When monoclinic HfTa2SnSe8 [#10] is calculated with HSE06+D3(BJ) (remark: doubtful: it includes the strain energy of another functional's geometry), the enthalpy of formation is -0.9 eV/atom.

When trigonal Ca3Cu6As3Sb2P [#157] is calculated with AM05 (remark: doubtful: it includes the strain energy of another functional's geometry), the enthalpy of formation is -0.4 eV/atom.

We ran PET-OMAD-S (machine-learned potential) on tetragonal PtAu4Ag4 [#139] and found that its enthalpy of formation is 0.0 eV/atom.

When orthorhombic Zr3Rh2PdAlIn2 [#38] is calculated with DFT (LDA) (remark: doubtful: it includes the strain energy of another functional's geometry), the enthalpy of formation is -0.8 eV/atom.

When tetragonal Y4Al2O [#139] is calculated with r2SCAN+rVV10, the enthalpy of formation is -1.2 eV/atom.

When Ca4MgAu [F-43m] is calculated with BEEF-vdW (remark: doubtful: it includes the strain energy of another functional's geometry), the enthalpy of formation is -0.3 eV/atom.

When trigonal In2GaTeSe2 [#156] is calculated with DFT (LDA) (remark: doubtful: it includes the strain energy of another functional's geometry), the enthalpy of formation is -0.4 eV/atom.

When K3InBr4 [I4/mmm] is calculated with PET-OMAD-S (machine-learned potential), the enthalpy of formation is -1.6 eV/atom.

We ran DFT-PBEsol on monoclinic Pb2CN2Br2 [#12] and found that its enthalpy of formation is -0.4 eV/atom.

We ran DFT (r2SCAN) on tetragonal HfTiMoCu [#99] and found that its enthalpy of formation is -0.1 eV/atom.

We ran DFT (r2SCAN) on tetragonal V2MoGe2 [#127] and found that its enthalpy of formation is -0.2 eV/atom.

We ran SG4 on trigonal Pb2SnSSe2 [#164] (remark: doubtful: it includes the strain energy of another functional's geometry) and found that its enthalpy of formation is -0.5 eV/atom.

When hexagonal Hf3C [#182] is calculated with DFT-PBEsol, the enthalpy of formation is -0.4 eV/atom.

When GaAlBAs3 [Imm2] is calculated with DFT (LDA) (remark: doubtful: it includes the strain energy of another functional's geometry), the enthalpy of formation is -0.1 eV/atom.

When tetragonal TaNb4Mo5 [#123] is calculated with r2SCAN+SOC (remark: doubtful: it includes the strain energy of another functional's geometry), the enthalpy of formation is -0.1 eV/atom.

When triclinic Ti2Pt2SeS3Te4 [#1] is calculated with MACE-MPA-0 (machine-learned potential) (remark: doubtful: it includes the strain energy of another functional's geometry), the enthalpy of formation is -0.7 eV/atom.

When orthorhombic Sr8S2TeSe5 [#71] is calculated with rMS-RPBEl (remark: doubtful: it includes the strain energy of another functional's geometry), the enthalpy of formation is -2.0 eV/atom.

We ran optB88-vdW on cubic NaSrAs [#216] (remark: doubtful: it includes the strain energy of another functional's geometry) and found that its enthalpy of formation is -0.9 eV/atom.

We ran SevenNet-l3i5 (machine-learned potential) on monoclinic Ta2CrFe2Ru [#12] and found that its enthalpy of formation is -0.2 eV/atom.

We ran DFT-PBEsol on tetragonal Nb3Se12I [#128] and found that its enthalpy of formation is -0.6 eV/atom.

We ran r2SCAN+SOC on orthorhombic Au2Al [#62] (remark: doubtful: it includes the strain energy of another functional's geometry) and found that its enthalpy of formation is -0.3 eV/atom. In experiments on Au2Al (phase not stated), the formation enthalpy is -25 kcal/mol (298 K).

When monoclinic Hf4S7Se [#8] is calculated with r2SCAN+rVV10, the enthalpy of formation is -1.8 eV/atom.

We ran DFT (LDA) on orthorhombic Sc6AlN7 [#71] (remark: doubtful: it includes the strain energy of another functional's geometry) and found that its enthalpy of formation is -2.4 eV/atom.

When CsLiCdTe2 [I-4m2] is calculated with optB88-vdW (remark: doubtful: it includes the strain energy of another functional's geometry), the enthalpy of formation is -1.0 eV/atom.